[evGW0@PBEsol] PbBr3 (space group C2/m, monoclinic): theoretical band-gap energy = 3.5 eV
[HSE] Sc3ZnAl2 (space group P4/mmm, tetragonal), biaxial ε∥ = -3%, (110) plane: theoretical band-gap energy = 0.0 eV
[r²SCAN] Ba2SrCaSb2 (space group P-4m2, tetragonal): theoretical band-gap energy = 0.0 eV
[r²SCAN] MgCu2SnS4 (space group P-42m, tetragonal): theoretical band-gap energy = 0.3 eV [lab value: MgCu2SnS4 (I-42m): band gap 1.6 eV]